With ωB97M-V without VV10//ωB97X-D3(BJ), we obtain for gaseous CO(OH)2 (name: carbonic acid) a net dipole moment of 0.29 D and a mean static electronic polarisability of 3.90 Å3.